Simulation summary

Crystal  Symmetry  System  Functional  Remark  Result
monoclinic IGZO  P2/m  missing zinc atom paired with substitutional hafnium on the indium site, an ordered alloy  hybrid DFT (HSE06)  the host may rearrange around Hf_In–v_Zn(+1)  (+1/-1) thermodynamic transition level above the valence band edge 0.86 eV; (+1/-1) thermodynamic transition level below the conduction band edge 2.12 eV
SmOs4B4  P42/n  (110) surface, ending in Sm over B and, on the other side, ending in B over Os  DFT (r2SCAN)  -  avg. surface energy γs 2.35 J m-2; mean direction-averaged surface stress (tensile positive) -0.5 N/m
cubic diamond (carbon)  -  substitutional silicon atom paired with a substitutional phosphorus atom  hybrid DFT (HSE06)  -  total magnetization for charge state q = +1 0 μB; total magnetization for charge state q = -1 0 μB
cubic Laves phase Ir₂Y(110)  -  top layer half a layer of Ir, then YIr  DFT (r2SCAN)  -  E_surf 2.20 J m-2
tetragonal Bi₂DyO₄I  P4/mmm  substitutional nitrogen on the oxygen site, in the growth that favours it most  r2SCAN with HSE06 band edges  -  energy of formation for net charge +3 with the electron chemical potential at the VBM 1.87 eV; energy of formation for net charge +2 with the electron chemical potential at the VBM 2.27 eV; energy of formation for net charge 0 with the electron chemical potential at the VBM 3.46 eV; energy of formation for net charge -1 with the electron chemical potential at the VBM 4.38 eV
tetragonal Ni₂CaGe₂(103)  I4/mmm  top layer Ni, then Ge  DFT (r2SCAN)  -  E_surf 1.05 J m-2
ScTiSbO6  P-31c  Cr on Sc's site, in the growth that favours it most  r2SCAN with HSE06 band edges  -  defect formation energy with EF halfway between the VBM and CBM 0.86 eV
orthorhombic ordered Cd₀.₅Zn₀.₅S  Pmc2₁  native sulfur interstitial  r2SCAN with HSE06 band edges  -  (+1/0) thermodynamic transition level above the valence band edge 0.53 eV; (+1/0) thermodynamic transition level below the conduction band edge 2.08 eV
HgRh2Se4  Fd-3m  interstitial Hg, in the growth that favours it most  r2SCAN with HSE06 band edges  -  defect formation energy with EF halfway between the VBM and CBM 1.99 eV
orthorhombic magnesium diselenite(010)  Pbcn  top layer 2 O, then 2 Se and MgO₃, from the bulk band edges  hybrid DFT (HSE06)  -  EA 2.69 eV
monoclinic indium niobate  -  substitutional ytterbium on the indium site  r2SCAN with HSE06 band edges  -  zero-phonon line energy E_ZPL for capture of a hole by the defect with charge -1 3.87 eV; lattice relaxation energy for hole capture by the -1 charge state 0.43 eV; ⟨ħω⟩ (h⁺ capture, initial q = -1) 83 meV; lower-bound Huang-Rhys factor for capture of a hole by the defect with charge -1 5.2; classical hole capture barrier (q = -1) 6.80 eV; peak photon energy emitted if hole capture by the -1 charge state is radiative 3.44 eV
Ba2LuO4  I4/mmm  (101) surface, ending in O over Ba and, on the other side, ending in Ba over O  DFT (r2SCAN)  -  avg. surface energy γs 0.85 J m-2; mean direction-averaged surface stress (tensile positive) -0.4 N/m
A15 Cr₃Ge(211)  -  top layer Cr, then CrGe  DFT (r2SCAN)  -  sphere-integrated magnetisation of the outermost chromium atoms 3.33 μB
LaPtZn3  Cmcm  (001) surface, ending in LaPtZn over 2 Zn and, on the other side, ending in 2 Zn over LaPtZn  DFT (r2SCAN)  -  avg. surface energy γs 1.21 J m-2; mean direction-averaged surface stress (tensile positive) 0.0 N/m
monoclinic Al₂Ca₃P₄  C2/c  antisite phosphorus on the aluminum sublattice  hybrid DFT (HSE06)  further charges may be stable  (+2/0) thermodynamic transition level above the valence band edge 0.79 eV; (+2/0) thermodynamic transition level below the conduction band edge 1.14 eV; (0/-2) thermodynamic transition level above the valence band edge 1.44 eV; (0/-2) thermodynamic transition level below the conduction band edge 0.49 eV
tetragonal Al₂CaTe₄  P4/nbm  missing calcium atom  hybrid DFT (HSE06)  further charges may be stable  (+2/0) thermodynamic transition level above the valence band edge 0.05 eV; (+2/0) thermodynamic transition level below the conduction band edge 1.93 eV; (0/-2) thermodynamic transition level above the valence band edge 0.44 eV; (0/-2) thermodynamic transition level below the conduction band edge 1.54 eV
tetragonal IrRuO₄  I4₁md  -  DFT (r2SCAN)  -  average volume per atom 10.5 Å³ per atom
diamond-cubic germanium  Fd3̄m  lithium interstitial paired with a substitutional tin atom  hybrid DFT (HSE06)  -  binding energy Eb for Sn_Ge⁰ + Liᵢ⁺¹ → (Sn_Ge–Liᵢ)⁺¹ (energy cost of separating the pair) 0.03 eV
monoclinic Cd₂AsCl₂  P2₁/c  missing chlorine atom, site 4e at 0.42 0.2 0.92  DD-RSH-CAM  -  (+1/-1) thermodynamic transition level above the valence band edge 1.49 eV; (+1/-1) thermodynamic transition level below the conduction band edge 0.94 eV
tetragonal MnSr₂Ge₂O₇(100)  P4̄2₁m  top layer O, then Sr  r2SCAN+U  -  mean of the two principal surface stresses (tension positive) 0.8 N/m
trigonal CrTeCl  P3m1  -  r2SCAN+rVV10  -  formation energy from the elements -0.95 eV per atom
tetragonal ZnNaP  P4/nmm  hydrogen interstitial  DD-RSH-CAM  -  (+1/-1) thermodynamic transition level above the valence band edge 1.13 eV; (+1/-1) thermodynamic transition level below the conduction band edge 1.02 eV
NaCl-type cesium hydride(100)  -  top layer CsH, then CsH  r2SCAN+rVV10  -  E_surf 0.17 J m-2
ZrAl3-type Pd₃Mn(101)  -  top layer half a layer of Pd, then Mn, Pd and Pd  DFT (r2SCAN)  -  sphere-integrated magnetisation of the outermost manganese atoms 4.27 μB